1. bare (111)-oriented rhodium surface, surface Rh atom (bonded to 9 Rh, and to Se of the adsorbate; 0.1 Å above the adsorbate-free surface's top heavy atom) beside intact adsorbed H2Se, coverage 1.01 per nm²: PBEsol ΔSCF on r2SCAN+rVV10 geometries (remark: its lab check passed, but had no case like this; at best metastable, as a reacted form is lower) Rh 3d5/2 core-level binding energy (CLBE, Fermi-level reference, aligned to one measured peak) 307.08 eV, rhodium 3d5/2 core-electron binding energy shift (ΔCEBE) from the same level in the substrate -0.14 eV